First-principles data

crystal & case & functional & remark & oxygen-17 quadrupolar coupling C_Q [MHz] \\
\hline
amorphous InGaZnO4 (cooled at 270 K/ps) & O atom (bonded to 2 Ga and 1 Zn; 3.07 Å from the defect) at interstitial H (charge +1; as a hydroxyl; nearest metals Ga at 2.4 Å, Zn at 2.5 Å, Zn at 2.6 Å, In at 2.9 Å and Zn at 2.9 Å) & HSE06 on r²SCAN geometries & such values missed their lab check; a learned potential made the glass; includes a lasting rearrangement of the glass & 5.78 \\